First-principles data

Formula & Symmetry & System & Theory & Remark & Result \\
\hline
GaN(10-10) surface with one NH2 bonded to each topmost Ga atom and one H to each topmost N atom & - & reaction N-GaMe2* + N → N-GaMe(CH2)* + NH (hydrogen abstraction by a radical; following N-H* + GaMe3 → N-GaMe2* + CH4; the grafted Ga is bonded to one N and one NH2 of the surface), 0.99 nm² supercell & HSE06-D3(BJ)//r2SCAN+rVV10 & - & computed energy gap of the unreacted thin slab including surface states 3.57 eV; top of the slab's occupied states referenced to vacuum before the step -5.83 eV; lowest unoccupied energy level of the starting slab with respect to vacuum -2.27 eV; computed HOMO–LUMO gap of the thin slab at the TS (including surface states) 3.34 eV; computed thin-slab band gap with surface states for the product surface after any gaseous product has desorbed 3.47 eV; highest occupied orbital energy E_HOMO of the reacted slab (vacuum level at zero, any gaseous product desorbed) -5.79 eV \\
monoclinic hafnium dioxide & - & substitutional silver impurity at the hafnium site, charge -2, spin 1/2, about C1 symmetry, nucleus: O with 2 Hf at 1.99 to 2.06 Å and 1 Ag at 2.06 Å, 2.06 Å from the atom with the most spin & DD-PBE0 on HSE06 geometries & - & ¹⁷O Fermi contact term -63.0 MHz; anisotropic ¹⁷O hyperfine coupling constant b (A∥ = a + 2b) -22.9 MHz; ¹⁷O quadrupole coupling constant -3.03 MHz; net unpaired spin inside the atomic Voronoi polyhedron 0.137 electrons \\
zinc-blende cadmium(II) telluride & - & cadmium-site vacancy next to hydrogen in an interstitial position, charge +1, atom: Te with 3 Cd at 2.77 to 2.80 Å, 2.6 Å from the defect & r2SCAN ΔSCF & such values missed their lab check, which had only other elements & Te 3d core-level shift relative to the perfect crystal -0.24 eV; initial-state Te 3d binding-energy shift with respect to the pristine crystal -0.26 eV; final-state contribution to the Te 3d core-level shift relative to the perfect crystal 0.02 eV \\
sapphire (aluminium oxide) & - & substitutional tantalum impurity at the aluminum site, charge -3, spin 1/2, about C1 symmetry, nucleus: Al with 5 O at 1.82 to 2.10 Å, 2.52 Å from the atom with the most spin & r2SCAN on HSE06 geometries & this charge is never the stable one & ²⁷Al C_Q -9.28 MHz; net unpaired spin inside the atomic Voronoi polyhedron 0.040 electrons \\
Re substituted at the Ni position in non-crystalline Ni50Zr50 & - & unweighted average over sites & DFT-r2SCAN & not checked against measurements; a learned potential made the glass; only 2 sites gave a value & substitutional formation energy referenced to bulk Re and bulk Ni 0.78 eV \\
interstitial O near the interface of amorphous SiO2 on amorphous InGaZnO4 (model 2) & - & z = 5.2 Å into a-InGaZnO4 (z = 0 at interface 2), nearest bonded atoms 1 O at q = +2, 1 Si and 2 Zn at q = -2 & DFT-r2SCAN & one site in one model; a metastable level in HSE06; the glass itself may hold the carrier; the defect moves or rebonds away from this site; its depth differs with its charge; the same calculation in HSE06 missed its lab check & (0/-1) charge transition level above the VBM of amorphous InGaZnO4 0.79 eV \\
amorphous indium gallium zinc oxide with an atomic ratio of In:Ga:Zn = 1:1:2 & - & Zn atom (neighbours O at 1.87, 1.96 and 1.98 Å; nearest metal In at 3.19 Å; 2.28 Å from the defect) at an O vacancy (charge +2; the missing O was bonded to 2 In and 2 Zn; nearest metals Zn at 2.3 Å, In at 2.3 Å, In at 2.4 Å, Zn at 2.9 Å and Zn at 3.2 Å) & LAK ΔSCF on r2SCAN geometries & not checked against measurements; a learned potential made the glass; includes a lasting rearrangement of the glass; without the cell's charged background, about 0.2 eV higher per unit of positive charge & core-electron binding energy shift ΔCEBE of Zn 2p from the Zn mean in the defect-free film 1.02 eV \\
Gd-doped polar orthorhombic HfO2 (Pca2₁) with Gd on 6.25% of cation sites and charge-compensating vacancies on 1.56% of O sites & - & (111) epitaxial film, biaxial strain of -2%, alloy modelled by one Hf30Gd2O63 SQS, spatially uniform switching where the spacer layers turn polar and the polar layers turn into spacers & r2SCAN+rVV10 & - & mean anion–cation relative displacement 0.568 angstrom; effective charge per anion over the polarization reversal path -1.95 e \\
CuBe & Pm-3m & in tension along [111], other stresses relaxed & DFT-r2SCAN & past the first instability in r2SCAN & ρv² of the slowest elastic wave at 12.5% elongation 7.3 GPa; ρv² of the slowest elastic wave at 20% elongation -10.6 GPa \\
reaction SiH3N(CH3)2* → N(CH3)2* + SiH3* on Si-terminated IrSi(011) (axes b < a < c) precovered with 3.8 N(CH3)2 per nm² & - & surface cell area 1.57 nm² & optB88-vdW//rev-vdW-DF2 & the same calculation in rev-vdW-DF2 missed its lab check on clean surfaces' barriers; the layer rearranges into a higher form than its reference, and a lower one may exist; any barrier to entering the layer is left out; only an estimate, as no saddle converged & transition-state level on the energy profile, with the gas-phase reactant as zero -0.20 eV \\
rearranged form of fluorinated β-Ga2O3(010), with terminal F and bridging F & - & recoil ejection of F from the surface, kick 25° from the outward normal at a random open azimuth to the F atom, which has 1 F-Ga bond to the surface and is outermost, 1.37 nm² cell at 0 K & r2SCAN molecular dynamics & not checked against measurements & min. recoil energy required for ejection 5.91 eV; ratio of the threshold recoil energy T_th to the fixed-atom removal energy E_rem 1.15 \\
amorphous In-Ga-Zn oxide (In:Ga:Zn = 1:1:4) & - & In atom (bonded to 5 O; 3.93 Å from the defect) at an O vacancy with one H 4.2 Å away (charge -1; as H on metal; the missing O was bonded to 1 In and 3 Zn; the metals nearest to the vacant site are Ga at 1.5 Å, In at 1.8 Å, Zn at 2.5 Å, Zn at 2.6 Å and Zn at 3.3 Å) & DFT-r2SCAN & such values missed their lab check, which had only other elements; a learned potential made the glass; metals trap two of the electrons, and in HSE06 such forms are almost never as stable as charge +1 & ¹¹⁵In quadrupolar coupling constant C_Q -178 MHz; EFG asymmetry parameter η 0.04 \\
single Pt adatom on 1.5% biaxially tensile-strained Cu(110) & - & - & RPBE & not checked against measurements & adatom migration barrier for hopping in the most favorable direction 0.446 eV; adatom migration barrier for hopping in the second most favorable direction 1.683 eV; E_a (exchange mechanism, adatom with surface atom) 0.328 eV \\
tungsten semicarbide & P-31m, #162 & interstitial osmium diffusion & optB86b-vdW on r2SCAN geometries & not checked against measurements & migration energy in the (001) plane 0.51 eV; E_m (3D) 1.77 eV; dissolution energy of Os at the rate-limiting saddle point (reference: bulk osmium) 6.37 eV \\
germanium-I & - & cerium substitutional & DFT-r2SCAN & - & minimum Ce–Ge interatomic distance in charge state +1 2.76 angstrom; magnitude of the Ce displacement from its lattice site for defect charge +1 1.24 angstrom; minimum Ce–Ge interatomic distance in charge state -1 2.79 angstrom; magnitude of the Ce displacement from its lattice site for defect charge -1 1.17 angstrom \\
rock-salt magnesia & - & substitutional sodium impurity at the magnesium site next to a substitutional sodium impurity at the magnesium site, charge 0, spin 1, about D2h symmetry, nucleus: O with 6 Mg at 2.11 to 2.20 Å, 2.65 Å from the atom with the most spin, mean of 2 alike & r2SCAN on HSE06 geometries & HSE06, which gave the structure, may spread the hole too far & ¹⁷O quadrupole coupling constant -3.67 MHz; net unpaired spin inside the atomic Voronoi polyhedron 0.202 electrons \\
amorphous HfAl2O5 & - & one Kr atom, at one cell's bottleneck, in a ring of 1 Al, 4 Hf and 5 O atoms, centred 1.61 Å from the nearest atom of the undisturbed glass, closest contact Kr to Al 2.43 Å, at the transition state & r2SCAN+rVV10 & a learned potential made the glass; bonds of the glass change; a lower path may be missing & QTAIM charge of Kr 0.00 e; maximum atomic displacement of the glass 1.12 angstrom; glass-network distortion energy ΔE_dist 4.77 eV; locked-in strain energy following removal of the guest species 0.18 eV \\
zinc-blende SiGe & F-43m & Ni on Si's site, an ordered alloy, charge -2, spin 1, about C3v symmetry, nucleus: Si with 4 Ge at 2.40 to 2.41 Å, 3.87 Å from the atom with the most spin, mean of 6 alike & DFT-HSE06 & - & net unpaired spin inside the atomic Voronoi polyhedron 0.028 electrons; site-projected net spin of s character (PAW sphere) 0.003 electrons; p contribution to the site's PAW-sphere spin magnetisation 0.006 electrons; integrated d spin density inside the atomic PAW sphere 0.002 electrons \\
m-zirconium oxide & - & substitutional strontium impurity at the zirconium site next to a substitutional tantalum impurity at the zirconium site, charge -2, spin 1/2, about C1 symmetry, nucleus: Ta with 7 O at 1.95 to 2.27 Å, part of the defect and with the most spin & r2SCAN on HSE06 geometries & transition-metal guests' couplings missed their lab check; the orbital term is left out, and may be large; the isotropic part lacks core polarization; in a test radical the isotropic part was over 25% off the all-electron value & anisotropic hf constant b(¹⁸¹Ta) (defined by A∥ = a + 2b) -52.4 MHz \\
Pbcn-Hf0.5Zr0.5O2 containing 3.12 at.% Sc (cation basis) and 1.56 at.% F (anion basis) & - & 0 GPa, Zr16Hf15ScO63F quasirandom supercell, single configuration & r2SCAN+rVV10 & not checked against measurements & short lattice constant of the pseudocubic cell 4.953 angstrom; intermediate edge length of the pseudocubic cell 5.206 angstrom; largest pseudocubic lattice parameter 5.689 angstrom \\
bare monoclinic WO3(001) & - & etch step CH3Cl(g) → CH3 (on 1 O) + Cl (on 1 W) (CH3Cl breaking its C-Cl bond), 1.08 nm² cell & transition-state theory on ωB97M-V//r2SCAN+rVV10 & not checked against measurements & base-10 logarithm of the forward rate per unoccupied site in s⁻¹, from the gas at 1 Torr, 25 °C -20.8; log10 k_ads→TS (s⁻¹) at 25 °C, adsorbed state as reactant -20.6; log10 k_ads→TS (s⁻¹) at 600 °C, adsorbed state as reactant 0.8 \\
BN & F-43m & Cr on B's site, net spin 2 μB at charge +1 and 3 μB at charge 0 & DD-r2SCAN & - & E(+/0) - E_VBM 3.07 eV; donor ionization energy (+/0) 3.61 eV \\
beta-trisilicon tetranitride & - & antisite silicon on the nitrogen sublattice next to a substitutional titanium impurity at the silicon site, charge +3, spin 1, on the N site with 3 Si at a mean 1.74 Å, about Cs symmetry, nucleus: Si with 3 N at 1.70 to 1.75 Å, 2.71 Å from the atom with the most spin, mean of 2 alike & DFT-HSE06 & the isotropic part lacks core polarization & ²⁹Si isotropic hyperfine coupling constant -9.10 MHz; A_dip(²⁹Si) (A∥ = A_iso + 2A_dip) -2.45 MHz \\
cobalt metal & Fm-3m, #225 & adsorbed atomic Cl on the (111) surface, Cl in a mid-terrace fcc site on unreconstructed vicinal (332), coordinated to 3 terrace Co, close-packed B-type steps (triangular microfacet), terrace width 11.3 Å, one Cl per 7.3 Å of step & DFT-PBEsol & - & height h above the ideal (unrelaxed) terrace 1.77 angstrom; minimum Cl-Co distance 2.27 angstrom \\